First-principles data

Crystal	Symmetry	Method	Bulk modulus [GPa]	measured
TaNb3N4	P-6m2	PET-MAD-S 1.6 (machine-learned potential)	246	-
GeSi2O6	C2	rigid-ion Morse (force field)	28	-
orthorhombic CTi2O6	C222	SevenNet-0 (machine-learned potential)	94	-
monoclinic ordered AlP0.25As0.75	Cm	SevenNet-l3i5 (machine-learned potential)	71	-
trigonal ordered Hg0.5Zn0.5Se0.5Te0.5	P3m1	PET-OMAD-S+D3(BJ) (machine-learned potential)	51	-
tetragonal Ni3Pt3FeCo	P-4m2	PET-OMat-S (machine-learned potential)	177	-
hexagonal GaP	-	r2SCAN	88	GaP (zincblende, F-43m): bulk modulus 87.4 GPa (EXAFS)
CaRuO2Se	P4/mmm	SevenNet-l3i5 (machine-learned potential)	102	-